HSE06 gives AlB2-type ScZn2 an electronic density of states near the Fermi level (within about 0.4 eV) of 0.475 states/eV per atom.